Computed values

We ran PBEsol ΔSCF on r2SCAN+rVV10 geometries on a surface Ni atom (bonded to 4 Si, and to Mg of the adsorbate; level with the adsorbate-free surface's top heavy atom) beside intact adsorbed MgCp2 on bare NiSi (010) substrate (Pnma axes, b < a, c) (adsorption density 0.89 nm⁻²) (remark: its lab check passed, but had no case like this; the thin slab distorts; the surface is metastable, as it has a lower form; partly dissociated, with a bond stretched by over 18%; at best metastable, as a reacted form is lower) and found that its ΔBE(Ni 2p3/2) vs. the substrate peak is -0.66 eV.